Crystal & Space group & System & Functional & Remark & Result \\
\hline
ordered Hf$_{0.5}$Zr$_{0.5}$O$_{2}$ & Pc & La$_{\mathrm{Zr}}$-Y$_{\mathrm{Zr}}$ associate, ordered alloy phase & HSE06 & the host may rearrange around La_Zr–Y_Zr(+2); the host may rearrange around La_Zr(+2) & E$_{bind}$ (La$_{\mathrm{Zr}}^{2+}$ + Y$_{\mathrm{Zr}}^{0}$ -> (La$_{\mathrm{Zr}}$–Y$_{\mathrm{Zr}}$)$^{2+}$, isolated defects minus complex) 0.81 eV \\
As$_{2}$BRb$_{3}$ & C2/c & (11-1) surface, outermost layer Rb, subsurface As, from the bulk band edges & HSE06 & - & ionisation energy 3.2 eV \\
AlFO$_{4}$Sr$_{3}$ & I4/mcm & (112) surface, outermost layer a half-occupied layer of Sr$_{4}$O$_{2}$, subsurface 2 O, from the bulk band edges & r²SCAN & - & ionisation energy 3.0 eV \\
InPd$_{2}$Pr$_{2}$ & P4/mbm & neutral Vac$_{\mathrm{Pr}}$, Pr-rich growth conditions & r²SCAN & - & E$_{form}$ 3.3 eV \\
CaO$_{6}$Sc$_{2}$Ti & R3 & Mn$_{\mathrm{Sc}}$, at (0, 0, 0.22), Wyckoff 3a & r2SCAN with HSE06 band edges & further charges may be stable & number of unpaired electrons (q = +2) 2; number of unpaired electrons (q = +1) 3; number of unpaired electrons (q = 0) 4; number of unpaired electrons (q = -1) 5 \\
K2NiF4-type rubidium tetrachlorocadmate & - & (001) surface, outermost layer Cl, subsurface Rb & r2SCAN+rVV10 & - & out-of-plane displacement of outer chlorine atoms (positive away from the slab centre) 0.01 Å \\
Sr2Zn2As3 & C2/m & Si on As's site, site 4i at 0.11 0 0.96, in the growth that favours it most & r2SCAN with HSE06 band edges & - & formation energy with the Fermi level at midgap 1.77 eV \\
Fe$_{3}$Ga$_{4}$ & C2/m & (11-1) surface, outermost layer a half-occupied layer of Fe, subsurface FeGa & r²SCAN & - & work function φ 4.1 eV \\
Li4TaNb3O12 & R3 & - & r2SCAN with HSE06 band edges & only lower bounds & p-type doping limit above the VBM 2.22 eV; n-type doping limit below the CBM 0.53 eV \\
scandium(III) sulfide & C2/m & Cl$_{\mathrm{S}}$, 4i site, fractional coordinates 0.26, 0, 0.76, growth regime where this defect forms most readily & r2SCAN with HSE06 band edges & - & formation energy with the Fermi level at midgap -0.47 eV \\
half-Heusler PtSbYb & - & (100) surface, outermost layer a half-occupied layer of Pt, subsurface YbSb & r²SCAN & - & E$_{surf}$ 1.1 J/m² \\
barium ditelluride & I4/mcm & Se$_{\mathrm{Te}}$, under the most favorable growth conditions for the defect & r2SCAN+rVV10 with HSE06 band edges & - & defect formation energy ΔH$_{D}$,q (q = 0, E$_{F}$ = E$_{V}$) 0.31 eV; defect formation energy ΔH$_{D}$,q (q = -1, E$_{F}$ = E$_{V}$) 1.31 eV; defect formation energy ΔH$_{D}$,q (q = -2, E$_{F}$ = E$_{V}$) 2.56 eV \\
C-type scandium oxide & - & Zr$_{\mathrm{Sc}}$, at (0, 0, 0), Wyckoff 8a & r2SCAN with HSE06 band edges & - & no-phonon line energy for hole trapping by the defect in charge state 0 4.91 eV; relaxation energy for hole capture in charge state 0 0.89 eV; average vibrational quantum for hole capture by a center of charge 0 71 meV; lower bound on the Huang–Rhys factor S for hole capture in charge state 0 12.6; classical activation barrier to radiationless hole capture at a centre of charge 0 4.52 eV; PL peak position for radiative hole capture by the 0 charge state 4.02 eV \\
CsDyS4 & P4/nbm & N on S's site & r2SCAN+rVV10 with HSE06 band edges & further charges may be stable & zero-phonon line for electron capture in charge state 0 1.30 eV; Franck-Condon shift d$_{FC}$ for capture of an electron by a center of charge 0 0.44 eV; ⟨ħω⟩ (e⁻ capture, initial q = 0) 45 meV; lower bound on the HR factor for electron capture at charge 0 9.9; classical barrier for electron capture by multiphonon emission at a center of charge 0 0.41 eV; luminescence band maximum for radiative capture of an electron by the defect with charge 0 0.85 eV \\
Cu$_{4}$InMg & F-43m & (110) surface, outermost layer a half-occupied layer of Cu, subsurface MgCu$_{2}$In & r²SCAN & - & out-of-plane displacement of outer copper atoms (positive away from the slab centre) -0.26 Å \\
CaO$_{6}$Y$_{2}$Zr & R3 & Y$_{\mathrm{Ca}}$ & r2SCAN with HSE06 band edges & - & emission linewidth at 300 K for hole capture by the 0 charge state 0.65 eV \\
Ag$_{2}$HfTe$_{3}$ & C2/m & (100) surface, outermost layer Ag, subsurface Te & r2SCAN+rVV10 & - & out-of-plane displacement of outer silver atoms (positive away from the slab centre) -0.32 Å \\
Al$_{2}$Ga$_{2}$La & I4/mmm & (112) surface, outermost layer Ga, subsurface LaAl$_{2}$ & r²SCAN & - & out-of-plane displacement of outer gallium atoms (positive away from the slab centre) 0.08 Å \\
β-beryllium oxide & - & C$_{\mathrm{O}}$ & r2SCAN with HSE06 band edges & - & zero-phonon line for electron capture in charge state 0 4.77 eV; Franck-Condon shift d$_{FC}$ for capture of an electron by a center of charge 0 1.31 eV; ⟨ħω⟩ (e⁻ capture, initial q = 0) 112 meV; lower bound on the HR factor for electron capture at charge 0 11.7; classical barrier for electron capture by multiphonon emission at a center of charge 0 2.29 eV; luminescence band maximum for radiative capture of an electron by the defect with charge 0 3.46 eV \\
S$_{4}$Ti$_{3}$ & P6$_{3}$/m & (11-20) surface, outermost layer a half-occupied layer of S, subsurface Ti & r²SCAN & - & E$_{surf}$ 0.8 J/m² \\
Ga2GeSe & I-42d & Se vacancy, in the growth that favours it most & r2SCAN with HSE06 band edges & further charges may be stable & defect formation energy ΔH$_{D}$,q (q = -4, E$_{F}$ = E$_{V}$) 7.06 eV \\
Ba2Ti6O13 & C2/m & (100) surface, ending in half a plane of O over Ba & r2SCAN+U & - & μ$_{loc}$ (topmost Ti atoms) 0.01 μB \\
Mg$_{6}$O$_{8}$Sn & Fm-3m & Cl$_{\mathrm{O}}$, 24e site at (0.24, 0, 0), most favorable growth conditions for the defect & r2SCAN with HSE06 band edges & further charges may be stable; The perfect crystal gains by a distortion that a defect or a carrier set off in another calculation, so it is probably unstable at 0 K, and these numbers are for the undistorted form & formation energy with the Fermi level at midgap 1.56 eV \\
O$_{8}$Sr$_{2}$Zr$_{3}$ & C2/m & Zr$_{\mathrm{Sr}}$, under the most favorable growth conditions for the defect & r2SCAN with HSE06 band edges & further charges may be stable & formation energy with the Fermi level at midgap -2.01 eV \\